First-principles data

formula; functional; remark; reaction energy relative to isolated adsorbed species, without coadsorbate interactions [eV]
I atom transfer from adsorbed SiI₂N(CH₃)₂ to the Si-terminated C54-TiSi₂(111) surface, leaving SiIN(CH₃)₂*; RPBE//rev-vdW-DF2; not checked against measurements; -0.16